First-principles data

r2SCAN+rVV10 predicts that NpSb<sub>2</sub>O<sub>6</sub> (space group #12) has a distance to the convex hull of 123 meV atom⁻¹, an E<sub>coh</sub> of 5.23 eV/atom, a density of 7.24 g/cm³ and a DFT+SOC formation energy of -2.166 eV/atom.
r²SCAN gives BiRaKTeO<sub>6</sub> (space group #129) an electron DOS effective mass of 0.83 mₑ, a conduction-band effective DOS at 300 K of 1.9e+19 per cm³, a gap to the next-higher conduction band of 0.00 eV, a hole eff. mass of 0.73 mₑ, a valence-band density-of-states effective mass of 2.3 mₑ and an effective valence band density of states (300 K) of 8.6e+19 per cm³.